Relaxed structures from a DFT study of Ga on Si's site at the perfect screw dislocation in SiC (F-43m)

They can include metastable forms and reference structures, such as a clean host or a free molecule. Learned potentials proposed many of the starting structures, and made any amorphous part.

The defect in the dipole's cell (C288GaSi287, net moment 1 μB), relaxed in r2SCAN:
576
Lattice="16.3671 -15.1168 1.5399 15.8743 15.1168 -1.5401 0 0 12.3218" pbc="T T T"
Si 23.153 7.877 -0.744
C 10.642 7.188 -0.57
C 21.361 7.278 -0.589
Si 10.643 5.304 -0.52
Si 12.424 7.828 -0.464
Si 19.55 10.426 -0.457
C 14.237 4.706 -0.384
C 19.583 4.76 -0.441
Si 16.011 5.356 -0.379
C 16.001 7.243 -0.41
Si 17.78 7.891 -0.439
C 12.421 9.711 -0.433
C 17.77 9.78 -0.395
Si 14.194 10.364 -0.362
Si 14.264 2.821 -0.275
C 14.174 12.25 -0.247
Si 15.935 12.91 -0.216
C 10.924 -0.391 0.048
Ga 26.053 0.301 -0.028
Si 31.333 0.305 0.028
C 15.878 14.796 -0.019
Si 4.42 0.369 0.072
C 19.776 -2.809 0.303
Si 10.878 -2.279 0.297
C 4.372 2.249 0.301
Si 21.554 -2.16 0.363
Si 27.678 2.806 0.359
C 9.128 -2.987 0.526
C 25.882 2.25 0.491
Si 6.146 2.868 0.505
Si 9.095 -4.814 0.605
C 6.143 4.755 0.583
C 23.404 -5.344 0.662
Si 24.064 5.359 0.705
C 24.064 7.244 0.745
C 7.284 -5.357 0.845
Si 7.938 5.339 0.814
C 7.943 7.228 0.769
Si 25.19 -4.736 0.901
C 22.262 4.789 0.921
Si 9.738 7.829 0.923
C 25.172 -2.796 0.97
Si 22.26 2.929 0.991
Si 20.464 7.909 0.988
C 20.46 9.8 1.037
Si 5.421 -2.135 1.148
C 8.27 -0.46 1.123
C 9.805 2.144 1.074
C 11.553 4.683 1.065
Si 13.332 5.325 1.131
Si 18.686 5.384 1.108
C 13.323 7.211 1.094
C 18.68 7.271 1.084
Si 15.101 7.859 1.131
Si 11.523 10.339 1.094
C 3.649 -2.798 1.205
Si 26.97 -2.233 1.229
C 20.496 2.253 1.206
Si 11.576 2.795 1.176
C 16.91 4.736 1.17
C 15.091 9.745 1.17
Si 16.865 10.397 1.172
C 15.166 2.193 1.302
Si 16.932 2.85 1.276
C 16.837 12.283 1.288
Si 20.498 0.365 1.443
C 18.762 -0.291 1.526
Si 9.948 0.267 1.462
Si 15.228 0.308 1.506
C 13.475 -0.35 1.554
C 26.923 -0.391 1.582
C 5.316 -0.255 1.58
Si 1.749 0.339 1.555
Si 28.671 0.28 1.588
Si 13.521 -2.235 1.746
C 15.405 -12.924 1.758
Si 17.172 -12.268 1.778
C 17.088 -2.832 1.764
Si 18.854 -2.175 1.778
C 28.606 2.169 1.83
Si 3.473 2.875 1.843
C 17.153 -10.38 1.882
Si 13.577 -9.785 1.925
Si 18.929 -9.734 1.942
Si 15.348 -7.254 1.922
C 15.339 -5.367 1.883
Si 17.114 -4.719 1.88
C 11.757 -2.886 1.853
C 11.798 -10.419 1.995
C 13.57 -7.898 1.959
C 18.926 -7.846 1.967
C 20.708 -5.317 2.012
Si 11.766 -4.769 1.96
C 22.511 -2.793 2.043
Si 8.181 -2.247 2.012
Si 9.985 -7.279 2.127
Si 20.709 -7.208 2.062
C 9.986 -5.401 2.125
Si 22.501 -4.696 2.14
Si 6.997 0.445 2.108
C 7.052 2.309 2.098
Si 24.988 2.84 2.118
C 24.974 4.725 2.186
Si 23.156 7.886 2.339
Si 6.377 -4.692 2.448
C 8.858 4.696 2.427
C 26.107 -5.406 2.46
C 6.385 -2.791 2.543
Si 23.135 0.45 2.487
C 23.179 2.31 2.484
Si 8.859 2.804 2.494
Si 21.364 5.397 2.501
C 10.638 7.204 2.51
C 21.363 7.281 2.495
Si 24.308 -2.24 2.566
C 19.584 4.762 2.64
Si 10.645 5.314 2.559
Si 12.423 7.832 2.616
Si 17.779 7.889 2.642
C 12.416 9.716 2.648
Si 19.549 10.421 2.623
C 27.884 -2.902 2.747
Si 19.597 2.878 2.744
C 14.233 4.701 2.696
Si 16.009 5.353 2.701
C 16 7.24 2.67
C 17.769 9.776 2.685
Si 14.191 10.366 2.72
Si 2.727 -2.175 2.812
C 12.482 2.159 2.779
C 17.832 2.227 2.835
Si 14.256 2.814 2.806
C 14.168 12.252 2.837
Si 29.644 -2.237 2.853
Si 15.932 12.911 2.868
C 21.451 -0.254 3.003
Si 12.535 0.279 3.043
Si 17.876 0.341 3.033
C 10.732 -0.375 3.133
C 29.615 -0.351 3.064
C 2.628 -0.292 3.062
C 16.13 -0.32 3.072
Si 31.355 0.308 3.097
Si 4.363 0.36 3.145
C 15.872 14.797 3.072
Si 26.09 0.269 3.161
C 18.074 -12.891 3.295
Si 14.502 -12.297 3.334
C 14.422 -2.864 3.302
Si 16.185 -2.206 3.268
C 14.48 -10.408 3.439
Si 16.255 -9.76 3.432
C 18.018 -5.336 3.447
Si 14.441 -4.749 3.415
C 19.774 -2.798 3.384
Si 10.835 -2.25 3.377
Si 21.548 -2.137 3.439
C 4.37 2.251 3.382
Si 27.697 2.801 3.432
C 19.827 -10.357 3.49
C 16.247 -7.872 3.462
Si 12.672 -7.279 3.517
Si 18.026 -7.226 3.49
C 12.668 -5.396 3.486
Si 19.799 -4.691 3.507
C 24.402 -0.456 3.467
C 25.923 2.155 3.539
Si 10.893 -9.794 3.582
Si 21.607 -9.727 3.628
C 10.891 -7.914 3.624
C 21.608 -7.845 3.635
C 9.046 -2.816 3.602
Si 6.135 2.923 3.595
C 23.407 -5.364 3.742
Si 9.065 -4.738 3.683
C 6.138 4.783 3.67
Si 23.4 -7.248 3.793
Si 24.058 5.355 3.784
C 24.06 7.241 3.825
C 7.279 -5.339 3.927
Si 7.941 5.344 3.896
C 7.944 7.23 3.851
Si 25.218 -4.817 3.979
C 22.264 4.759 4.006
Si 9.738 7.825 4.021
C 25.251 -2.988 4.052
Si 22.267 2.873 4.079
C 11.547 4.672 4.144
Si 20.459 7.907 4.069
C 20.453 9.793 4.12
Si 5.422 -2.156 4.226
C 9.785 2.116 4.176
Si 13.33 5.319 4.211
Si 18.684 5.383 4.189
C 13.322 7.206 4.172
C 18.678 7.268 4.165
Si 15.101 7.857 4.21
C 15.092 9.744 4.249
Si 11.519 10.335 4.183
C 3.649 -2.809 4.284
Si 27.004 -2.28 4.296
C 20.494 2.25 4.285
Si 11.566 2.779 4.263
C 16.909 4.735 4.25
Si 16.867 10.397 4.251
C 15.165 2.193 4.379
Si 16.93 2.849 4.355
C 16.84 12.285 4.368
Si 20.542 0.369 4.51
C 13.473 -0.354 4.602
C 27.047 -0.392 4.578
C 5.257 -0.29 4.638
C 18.781 -0.285 4.601
Si 1.751 0.339 4.649
Si 15.222 0.306 4.567
Si 28.742 0.278 4.649
Si 6.978 0.418 4.625
Si 9.901 0.242 4.72
C 15.413 -12.921 4.836
C 17.088 -2.83 4.847
Si 13.516 -2.239 4.814
Si 17.177 -12.267 4.857
C 11.751 -2.893 4.91
Si 18.855 -2.17 4.858
C 28.621 2.165 4.906
Si 3.472 2.875 4.928
C 17.155 -10.38 4.962
Si 13.578 -9.786 5.006
Si 18.93 -9.736 5.022
C 13.57 -7.899 5.042
C 18.924 -7.85 5.047
Si 15.348 -7.254 5.003
C 15.339 -5.367 4.965
Si 11.763 -4.774 5.028
Si 17.114 -4.718 4.961
C 11.799 -10.426 5.077
Si 20.706 -7.216 5.141
C 20.701 -5.329 5.09
C 22.488 -2.825 5.099
C 24.381 -0.47 5.143
Si 9.982 -7.282 5.19
C 9.982 -5.403 5.175
Si 22.489 -4.714 5.211
C 7.041 2.24 5.156
Si 24.963 2.803 5.188
Si 8.174 -2.299 5.27
C 24.968 4.699 5.254
Si 23.152 7.877 5.419
Si 6.366 -4.706 5.537
Si 24.296 -2.303 5.468
C 8.849 4.688 5.506
C 26.105 -5.413 5.57
C 6.366 -2.818 5.645
C 8.263 -0.469 5.609
C 23.16 2.247 5.587
Si 8.838 2.795 5.572
Si 10.643 5.301 5.64
Si 21.359 5.398 5.572
C 10.642 7.183 5.589
C 21.36 7.278 5.572
C 19.581 4.76 5.719
Si 12.424 7.824 5.695
Si 17.779 7.891 5.722
C 12.421 9.707 5.724
Si 19.55 10.426 5.704
C 27.874 -2.901 5.843
Si 19.594 2.875 5.821
C 14.236 4.706 5.778
Si 16.011 5.356 5.782
C 16.001 7.242 5.751
C 17.77 9.779 5.766
Si 14.193 10.361 5.799
Si 2.732 -2.17 5.892
Si 29.636 -2.242 5.943
C 12.5 2.163 5.861
C 17.827 2.225 5.915
Si 14.264 2.82 5.886
C 14.172 12.247 5.914
Si 15.934 12.908 5.946
Si 26.019 0.242 6.044
C 16.113 -0.32 6.149
C 21.371 -0.294 6.1
Si 12.618 0.279 6.122
Si 17.868 0.339 6.103
Si 23.088 0.424 6.108
C 15.874 14.794 6.147
C 10.924 -0.391 6.21
C 29.592 -0.356 6.165
C 2.659 -0.286 6.15
Si 31.34 0.305 6.192
Si 4.42 0.369 6.235
Si 16.176 -2.206 6.347
C 18.073 -12.891 6.378
Si 14.509 -12.295 6.414
C 14.411 -2.861 6.382
C 14.482 -10.409 6.519
Si 16.256 -9.761 6.512
C 16.247 -7.874 6.543
C 18.015 -5.342 6.527
Si 14.435 -4.748 6.495
C 19.769 -2.812 6.464
Si 10.878 -2.279 6.458
Si 21.54 -2.161 6.514
C 4.371 2.248 6.463
Si 27.683 2.782 6.499
C 19.827 -10.357 6.572
Si 12.665 -7.279 6.598
Si 18.024 -7.229 6.57
C 12.658 -5.392 6.566
Si 19.794 -4.7 6.586
C 25.9 2.12 6.59
Si 10.886 -9.8 6.658
Si 21.606 -9.721 6.719
C 10.88 -7.909 6.703
C 21.607 -7.84 6.72
C 9.128 -2.987 6.687
Si 6.145 2.867 6.666
C 6.141 4.752 6.744
C 23.4 -5.352 6.822
Si 9.094 -4.815 6.766
Si 23.401 -7.243 6.875
Si 24.062 5.35 6.862
C 7.942 7.223 6.929
C 24.064 7.237 6.905
C 7.283 -5.357 7.008
Si 7.937 5.335 6.975
Si 25.188 -4.755 7.059
C 25.169 -2.835 7.127
Si 22.256 2.929 7.149
C 22.258 4.788 7.081
Si 9.737 7.819 7.084
Si 20.463 7.908 7.149
C 9.805 2.144 7.235
C 11.552 4.682 7.226
C 18.68 7.27 7.245
C 20.46 9.799 7.198
Si 11.519 10.331 7.247
Si 5.421 -2.135 7.309
C 8.27 -0.46 7.284
Si 11.576 2.794 7.337
C 16.91 4.735 7.332
Si 13.332 5.324 7.293
Si 18.686 5.383 7.269
C 13.322 7.21 7.255
Si 15.101 7.858 7.292
C 15.09 9.744 7.331
Si 16.865 10.396 7.333
C 3.649 -2.799 7.367
Si 26.955 -2.258 7.371
C 20.492 2.25 7.365
Si 16.932 2.849 7.438
C 16.836 12.282 7.45
C 15.166 2.193 7.464
C 26.838 -0.381 7.623
Si 9.948 0.267 7.623
Si 20.477 0.357 7.595
C 13.475 -0.351 7.716
C 5.316 -0.255 7.742
C 18.746 -0.295 7.686
Si 1.747 0.338 7.72
Si 15.227 0.307 7.668
Si 28.643 0.276 7.72
C 15.408 -12.924 7.92
Si 17.174 -12.268 7.939
C 17.082 -2.835 7.924
Si 13.52 -2.236 7.907
Si 18.846 -2.178 7.937
C 17.153 -10.381 8.044
C 15.335 -5.371 8.044
Si 17.11 -4.722 8.04
C 11.756 -2.887 8.014
C 28.593 2.159 7.985
Si 3.471 2.873 8.006
Si 13.573 -9.795 8.084
Si 18.928 -9.736 8.103
C 13.565 -7.906 8.12
C 18.924 -7.848 8.128
Si 15.345 -7.258 8.082
Si 11.765 -4.772 8.121
C 11.79 -10.44 8.151
Si 20.706 -7.212 8.223
C 20.703 -5.323 8.172
C 22.5 -2.804 8.196
Si 8.181 -2.247 8.174
Si 9.984 -7.283 8.288
C 9.986 -5.404 8.286
Si 22.494 -4.706 8.298
Si 6.997 0.445 8.27
C 7.052 2.308 8.259
Si 24.979 2.806 8.27
C 24.977 4.698 8.331
Si 23.155 7.885 8.497
C 26.106 -5.421 8.618
Si 6.376 -4.691 8.609
Si 23.095 0.453 8.585
C 23.171 2.311 8.646
C 8.858 4.696 8.589
C 6.385 -2.791 8.704
Si 24.298 -2.278 8.697
Si 8.859 2.804 8.655
Si 10.645 5.313 8.722
Si 21.363 5.397 8.662
C 10.637 7.203 8.673
C 21.363 7.28 8.656
C 19.583 4.761 8.801
C 16 7.24 8.831
Si 12.421 7.834 8.778
Si 17.778 7.888 8.803
C 12.412 9.72 8.808
C 17.769 9.775 8.846
Si 19.549 10.42 8.784
C 27.874 -2.908 8.891
C 12.482 2.159 8.941
Si 19.598 2.877 8.905
C 14.233 4.701 8.858
Si 16.009 5.353 8.863
Si 14.188 10.367 8.88
Si 2.726 -2.176 8.973
Si 29.633 -2.243 9.01
C 17.832 2.226 8.998
Si 14.256 2.814 8.967
C 14.162 12.253 8.995
Si 15.927 12.91 9.027
C 29.575 -0.357 9.212
C 2.627 -0.293 9.225
C 16.13 -0.321 9.236
C 21.432 -0.259 9.155
Si 12.536 0.279 9.205
Si 17.875 0.339 9.197
C 15.861 14.796 9.228
C 10.732 -0.375 9.295
Si 26.048 0.254 9.287
Si 31.333 0.305 9.256
Si 4.363 0.36 9.307
Si 16.184 -2.207 9.43
C 18.071 -12.893 9.458
Si 14.495 -12.304 9.493
C 14.421 -2.866 9.463
C 19.768 -2.803 9.542
Si 10.835 -2.25 9.538
C 24.349 -0.492 9.546
C 4.369 2.25 9.543
C 14.474 -10.414 9.6
Si 16.251 -9.764 9.593
C 16.243 -7.876 9.623
C 12.667 -5.399 9.647
C 18.015 -5.34 9.607
Si 14.44 -4.751 9.576
Si 21.537 -2.142 9.59
Si 27.684 2.79 9.592
C 19.825 -10.36 9.651
Si 10.891 -9.807 9.738
Si 12.669 -7.284 9.678
Si 18.023 -7.229 9.651
Si 19.794 -4.696 9.666
C 25.911 2.137 9.698
Si 21.605 -9.73 9.789
C 10.889 -7.923 9.783
C 21.605 -7.85 9.796
Si 9.065 -4.74 9.843
C 9.046 -2.817 9.763
Si 6.134 2.923 9.757
C 6.137 4.783 9.832
C 23.401 -5.375 9.901
Si 24.057 5.353 9.938
Si 23.397 -7.256 9.953
C 7.943 7.23 10.013
C 24.061 7.239 9.979
C 7.279 -5.34 10.087
Si 25.213 -4.837 10.135
Si 7.941 5.344 10.058
C 25.242 -3.014 10.192
Si 22.271 2.875 10.238
C 22.264 4.76 10.166
Si 9.737 7.827 10.185
Si 20.459 7.907 10.23
C 9.785 2.117 10.338
C 11.547 4.673 10.306
Si 18.684 5.382 10.35
C 13.321 7.209 10.333
C 18.678 7.268 10.326
C 20.453 9.792 10.281
Si 11.517 10.339 10.348
C 3.649 -2.809 10.445
Si 26.993 -2.307 10.444
Si 5.422 -2.156 10.387
C 20.499 2.25 10.447
Si 11.566 2.78 10.424
C 16.909 4.735 10.412
Si 13.329 5.321 10.372
Si 15.1 7.859 10.371
C 15.091 9.746 10.409
Si 16.866 10.398 10.412
C 15.166 2.193 10.541
Si 16.931 2.849 10.517
C 16.839 12.286 10.526
C 27.012 -0.454 10.657
Si 15.223 0.306 10.731
Si 20.551 0.371 10.67
C 13.474 -0.354 10.764
C 5.258 -0.29 10.798
C 18.789 -0.286 10.767
Si 1.744 0.338 10.808
Si 28.7 0.265 10.815
Si 6.978 0.418 10.786
Si 9.901 0.242 10.881
C 15.4 -12.926 10.998
Si 17.169 -12.27 11.019
C 17.09 -2.83 11.008
Si 13.516 -2.239 10.976
Si 18.857 -2.171 11.02
C 17.15 -10.383 11.123
C 15.338 -5.369 11.127
Si 17.114 -4.719 11.123
C 11.752 -2.893 11.071
C 24.204 -0.553 11.085
C 28.595 2.155 11.074
Si 3.471 2.874 11.088
C 11.793 -10.435 11.238
Si 13.573 -9.792 11.167
Si 18.927 -9.739 11.183
C 13.567 -7.903 11.203
C 18.921 -7.853 11.208
Si 15.346 -7.257 11.164
C 20.696 -5.335 11.25
Si 11.763 -4.775 11.189
Si 9.982 -7.284 11.349
Si 20.704 -7.221 11.301
C 9.983 -5.404 11.334
C 22.475 -2.842 11.259
C 7.042 2.24 11.317
Si 22.485 -4.726 11.371
Si 8.174 -2.299 11.43
Si 24.964 2.826 11.369
C 24.965 4.719 11.409
Si 24.295 -2.337 11.607
C 26.103 -5.409 11.733
Si 6.367 -4.706 11.697
C 23.167 2.258 11.748
Si 8.839 2.796 11.733
C 8.849 4.689 11.668
Si 21.362 5.398 11.733
C 6.366 -2.819 11.806
C 8.264 -0.469 11.77
C 27.868 -2.896 12.007
C 12.5 2.163 12.021
Si 19.597 2.876 11.983
Si 2.732 -2.17 12.052
Si 29.632 -2.241 12.103
C 17.83 2.225 12.076
Si 23.135 0.439 12.235
C 29.58 -0.356 12.324
C 2.658 -0.286 12.307
C 16.118 -0.319 12.312
C 21.401 -0.29 12.271
Si 12.618 0.279 12.282
Si 17.875 0.34 12.267
C 18.07 -12.892 12.538
C 14.413 -2.859 12.543
Si 16.179 -2.205 12.509
Si 14.494 -12.302 12.578
C 14.476 -10.413 12.681
C 19.826 -10.357 12.732
Si 16.253 -9.763 12.673
C 16.246 -7.875 12.704
Si 18.024 -7.229 12.731
C 12.66 -5.39 12.727
C 18.017 -5.341 12.688
Si 14.436 -4.746 12.656
Si 19.797 -4.699 12.748
Si 10.886 -9.794 12.82
Si 12.667 -7.277 12.759
Si 21.606 -9.72 12.879
C 10.882 -7.904 12.863
C 21.609 -7.837 12.881
Si 23.404 -7.239 13.037
